Within rev-vdW-DF2, CCrP (R3̄m, #166) (pressure: 1 GPa) is found to have a density of states within about 0.2 eV of the Fermi energy of 0.667 states/eV per atom.
InPd (Pm3̄m, #221) (pressure: 9 GPa) was studied in DFT (PBE), where its density of states within about 0.2 eV of the Fermi energy equals 0.335 states/eV per atom and its average Fermi velocity equals 10.31 10⁵ m/s.